Computed values

r2SCAN+rVV10 gives the ligand transfer O* + TiF4 → O-TiF3* + F*, which hands F to a top In atom (originally bonded to 5 O) on bare bixbyite In2O3(111) surface (1.78 nm² supercell) a r(F-In) at the TS, bond formed of 3.31 Å, a r(Ti-O) at the TS, bond formed of 1.80 Å, a Ti-F separation at the saddle point (bond broken in the reaction) of 2.72 Å and a lower bound on the imaginary frequency of the transition state of 120 cm⁻¹.